Task: estimate the r2SCAN+rVV10 result for In6Al6SbAs11 [P222_1].
Answer: calculated density 4.83 g/cm^3, decomposition energy (negative if stable) 25 meV/atom and cohesive energy E_c 3.56 eV atom⁻¹

Q: What does r²SCAN give for La47Ni15ZnC [Cm] (remark: the magnetic order is undecided)?
A: The total magnetic moment per atom is 0.07 μ_B/atom.

Task: estimate the r²SCAN result for the (332) surface plane of tetragonal Fe2B.
Answer: electron work function 4.62 eV
In experiments on Fe2B (I4/mcm), the work function is 3.3 eV.

Task: estimate the r2SCAN+rVV10 result for PbLaBi10OSe8 [Cm].
Answer: ΔE_f -0.62 eV atom⁻¹

Q: What does r²SCAN give for Sn3O4 [P4_2/mbc]?
A: The shallow-donor binding energy in the hydrogenic effective-mass approximation is 33.1 meV, the a_B* of a hydrogen-like donor is 16.8 Å and the ε_static (point-charge screening) is 12.9.

Q: What does r²SCAN give for BeInAlSiP4 [I-4]?
A: The K_0 is 88 GPa.

Q: What does r²SCAN give for BaTaSe3 [P6_3/mmc]?
A: The total magnetic moment per atom is 0.00 μ_B/atom.

Task: estimate the HSE06 result for AlTaO4 [P3121].
Answer: computed band gap 6.58 eV

Task: estimate the r²SCAN result for Pd2Th5O12 [Cmmm].
Answer: ΔE_f -3.35 eV atom⁻¹

Q: What does PBEsol give for TiTaB3 [Cmcm]?
A: The ΔE_f is -1.01 eV atom⁻¹.

Q: What does r²SCAN give for the (100) surface plane of PdPt5 [C2/m]?
A: The γ_surf is 1.66 J/m².

Q: What does HSE06 give for Cs6ZnAs2Se [R-3m]?
A: The computed band gap is 1.54 eV.